formula & space group & system & method & remark & result \\
\hline
α-quartz silica & P3$_2$21 & Al$_\text{Si}$–V$_\text{O}$ pair, net spin 1 μB at charge 0 and 0 μB at charge -1 & DD-r2SCAN & one charge is never the lowest (negative U) & generalized coordinate change ΔQ, charge states 0/-1 3.03 amu^½ Å; maximum atomic displacement between charge states 0 and -1 0.41 Å \\
adsorbate-free monoclinic HfO$_2$($\bar{1}$11) & - & recoil ejection of O from the surface, kick along the outward normal to the O atom, which has 4 O-Hf bonds to the surface and lies 1.94 Å below the highest atom, 1.31 nm² cell at 0 K, one trajectory after a recoil of 13.7 eV & r2SCAN molecular dynamics & - & E$_⊥$(O) at t = 41.61 fs 2.35 eV; E$_⊥$(O) at t = 51.84 fs 1.74 eV; E$_⊥$(O) at t = 63.24 fs 1.38 eV; E$_⊥$(O) at t = 75.54 fs 1.18 eV \\